First-principles data

| Compound | Symmetry | Case | Method | Substitution energy [eV] |
|---|---|---|---|---|
| Ga3AlN2P2 | Amm2 | Pb substituting for Al, 1 in 4 | MACE-MPA-0+D3(BJ) (machine-learned potential) | 2.8 |